Computed values

## Rh₂NpGe₂ in I4/mmm
PBEsol+SOC results
density of states within about 0.2 eV of the Fermi level: 1.476 states/eV per atom
largest spin moment on one atom: 3.281 μB
largest orbital moment on one atom, in size: 3.290 μB

## Ru₃HfC in Pm-3m, (110) biaxial strain, ε = -1.6%
DFT (PBEsol) results
density of states within about 0.2 eV of the Fermi level: 0.273 states/eV per atom
energy relative to the unstrained cell: 12.84 meV/atom
mean in-plane stress, positive in tension: -9.830 GPa

## La2ScAlO6 in I4/m, on the lattice of La2LuAlO6
HSE06 hybrid DFT results
onset of strong absorption (10 per μm): 6.456 eV
reflectance at 589 nm: 11.64 %
refractive index at 589 nm: 2.035
extinction coefficient at 589 nm: 0.000
refractive index at 193 nm: 2.806
extinction coefficient at 193 nm: 0.132

## C₇H₃ClN₂O₂ in P-1, (001) biaxial strain, ε = +2.25%
HSE06+D3 results
calculated smallest direct gap: 3.900 eV
hole mass (harmonic mean over directions): 3.420 m_e
energy relative to the unstrained cell: 0.348 meV/atom
mean in-plane stress, positive in tension: 0.270 GPa

## C4H10F4GeS2 in P21/c, at 3 GPa
GW (G₀W₀@r2SCAN) results
calculated smallest direct gap: 7.622 eV

## HgCd₂SSe₂ in P-3m1
r2SCAN meta-GGA results
density: 7.594 g/cm³
mean distance to the nearest neighbour: 2.804 Å
lattice constant a: 3.979 Å
lattice constant c: 9.813 Å
mean distance from the Hg site to its 6 nearest neighbours: 2.868 Å

## Mn₂PbCl₆ in P-31m, -2% uniaxial strain parallel to [0001]
DFT (PBEsol) results
volume: 25 Å³/atom

## ZrBaN₂ in R-3m
r2SCAN meta-GGA results
volume: 16 Å³/atom

## C₄H₁₂Br₄FeAs in F-43m, under an applied pressure of 3 GPa
mBEEF results
magnetic moment: 0.2 μB/atom

## C₂₄H₂₂N₂O₄ in P-1
PBEsol+D3 results
remark: doubtful
hole mass (harmonic mean over directions): 2.909 m_e

## Al4NPAs2 in P-4m2
PET-MAD-S 1.6 (machine-learned potential) results
elastic constant C44: 69.40 GPa
Poisson's ratio (Hill average): 0.242
Vickers hardness (empirical estimate): 8.302 GPa
longitudinal speed of sound in a polycrystal: 6.896 km/s
transverse speed of sound in a polycrystal: 4.023 km/s
elastic Debye temperature: 502.3 K

## Hf6MnAsP in P-6, spins ferromagnetic
optPBE-vdW results
remark: doubtful
largest spin moment on one atom: 0.683 μB

## Au₅Mo in P2/m, (001) biaxial strain, ε = +1.6%
DFT (PBEsol) results
magnetic moment: 0.0 μB/atom

## PtCdLa₂O₆ in R-3, +2.4% axial strain along [1-100] at fixed cross-section
vdW-DF2 results
calculated smallest direct gap: 1.825 eV

## GaCsCl₃ in Pm-3m, P1 starting geometry
DFT-LDA results
formation energy: -1.6 eV/atom

## NiPt₂Zr₃Ge₃ in P3m1
HSE06 hybrid DFT results
electron effective mass: 0.90 m_e

## Zr6RuRh in I4/mmm
r2SCAN+rVV10 results
density of states within about 0.2 eV of the Fermi level: 0.907 states/eV per atom

## Ag₄Mg₂Sr in I4/mmm, +3% axial strain along [110] at fixed cross-section
r2SCAN meta-GGA results
energy relative to the unstrained cell: 5.579 meV/atom
uniaxial stress, positive in tension: 2.740 GPa

## Ga₄CdSb₄Se in R3m
r2SCAN meta-GGA results
formation energy: -0.3 eV/atom

## Ti5Ru4Al in P4/mmm
WC results
density of states within about 0.2 eV of the Fermi level: 0.525 states/eV per atom

## Ni2Ag3 in Immm, on the lattice of Ni2Cu3
r2SCAN meta-GGA results
mean distance to the nearest neighbour: 2.358 Å
mean distance from the Ag site to its 12 nearest neighbours: 2.526 Å

## zirconium pentatelluride in Cmcm, shear strain of +1.5% between the [001] and [010] directions
SCAN+rVV10 results
energy relative to the unstrained cell: 0.035 meV/atom
shear stress: 0.015 GPa

## Co₂Nb in P6₃/mmc
r2SCAN meta-GGA results
magnetic moment: 1.3 μB/atom

## Cu2Al3 in P-3m1
r2SCAN+D3(BJ) results
calculated band gap: 0.0 eV